First-principles data

Crystal & System & Method & Remark & Fermi level position above the GaAs VBM where the stable charge state changes between -1 and -2 [eV] \\
\hline
Ga vacancy near the HfO$_{2}$/GaAs(110) interface & distance 7.1 Å into GaAs from interface 2, (110) lower face of GaAs meeting HfO$_{2}$, site coordinated by 4 As & HISS & one site in one model; a metastable level in HSE06; the same calculation in HSE06 missed its lab check & 0.58 \\